Computed values

When Pd on Si's site next to interstitial H in diamond cubic Si (space group Fd-3m) (charge -1, C1 but nearly Cs symmetry, local vibrational mode: the only one, mainly a stretch of Pd-H) is calculated with r²SCAN (remark: the structure may be metastable in r2SCAN; the ground state's spin is unsure), the mode kinetic energy fraction on the defect H is 0.99 and the displacement angle θ relative to ⟨111⟩ (defect H) is 23 deg.